Simulation summary

BEEF-vdW on rev-vdW-DF2 geometries predicts that an ordered monolayer of the alcohol C8H18O (R-OH → RO* + ½ H2, R = octyl) on pristine (111) facet of Al (areal density 4.84 nm⁻², 1-molecule supercell) (remark: not checked against measurements) has a bare-substrate work function of 4.32 eV.
r2SCAN+rVV10 on rev-vdW-DF2 geometries gives an ordered monolayer of the carboxylic acid C9H18O2 (R-COOH → RCOO* + H*, R = octyl, H* on a surface anion) on clean (110) facet of RuO$_{2}$ (areal density 3.4 nm⁻², 2-molecule supercell) (remark: not checked against measurements; r2SCAN+rVV10's magnetism here may be an artefact) a bare-substrate work function of 5.61 eV.
rev-vdW-DF2 gives an ordered monolayer of the carboxylic acid C11H5F17O2 (R-COOH → RCOO* + ½ H2, R = 1H,1H,2H,2H-perfluorodecyl) on pristine (110) facet of Nb (areal density 2.61 nm⁻², 1-molecule supercell) (remark: not checked against measurements) a bare-substrate work function of 4.71 eV.